Calculated properties

[r²SCAN with a full core hole] non-crystalline InGaZnO₄ formed by cooling at 3 kelvin per picosecond, O atom (neighbours Ga at 1.90 Å (which has 4 O), In at 2.18 Å (5 O), In at 2.27 Å (6 O), In at 2.27 Å (5 O)), quenched structure 3, no defects, broadening of 1 eV, energy axis shifted so the ZnO peak matches experiment (remark: such values missed their lab check; a learned potential made the glass): onset of the O K-edge absorption (where the cross-section reaches 0.25 Mb) = 532.26 eV, centroid of the O K-edge absorption (over 528 to 548 eV) = 538.46 eV, peak energy of the O K-edge absorption (1st of 3 peaks) = 533.8 eV, peak energy of the O K-edge absorption (2nd of 3 peaks) = 538.3 eV, peak energy of the O K-edge absorption (3rd of 3 peaks) = 543.3 eV